Simulation summary

Compound  Symmetry  Case  Method  Result
Fe4Pt3Ni  Pmmm  -  r2SCAN meta-GGA  mean density of states in a window of roughly ±0.2 eV centred on E_F 0.579 states/eV per atom; near-E_F spin polarization -55.47 %; Hill-averaged shear modulus G_H 85.99 GPa; aggregate Young's modulus Y (VRH) 226.9 GPa; maximum spin magnetic moment on a single atom 3.276 Bohr magnetons; Poisson's ratio (Voigt–Reuss–Hill average) 0.320
Hf5Bi4  I4/m  +1.6% biaxial strain in the (001) plane  MACE-MPA-0 (machine-learned potential)  average volume per atom 26 Å³ per atom
TiTa3SSe7  Pm  -  r²SCAN+D3(BJ)  theoretical E_gap 0.0 eV
CuIrBr6  C2/m  on the lattice of CuIrCl6  rev-vdW-DF2  mean density of states in a window of roughly ±0.2 eV centred on E_F 0.774 states/eV per atom
NbWCN  P3m1  -  revTPSS  mean density of states in a window of roughly ±0.2 eV centred on E_F 0.454 states/eV per atom
CsCl-type CsBr  Pm-3m  -0.8% biaxial strain in the (110) plane  DFT (PBEsol)  elastic strain energy 0.525 meV per atom; mean in-plane stress σ_∥ (positive = tensile) -0.265 GPa
intermetallic VPt3Zn2  P4/mmm  -0.8% biaxial strain in the (001) plane  r2SCAN meta-GGA  theoretical E_gap 0.0 eV
Pt4HgCu5  P4/mmm  -  DFT (PBEsol)  mean density of states in a window of roughly ±0.2 eV centred on E_F 0.677 states/eV per atom